First-principles data

Task: estimate the DFT-PBE result for BaAu2O4 in I41/a.
Answer: net moment 0.00 μB/atom

Q: What does DFT-r2SCAN give for MnPd3 in P63/mmc?
A: The net moment is 1.26 μB/atom.